DFT results

r2SCAN+rVV10//rev-vdW-DF2 run on solid Sn(C7H5O2)2 (C7H5O2 has SMILES O=c1cccccc1[O-]), molecular crystal, space group P-1, 2 formula units per primitive cell (remark: the same calculation in rev-vdW-DF2 missed its lab check on differences between like compounds) finished: ΔE_sub (static, no vibrations) = 147.5 kJ/mol, approximate solid-to-gas enthalpy change at 298 K (static energy change − 2RT) = 142.6 kJ/mol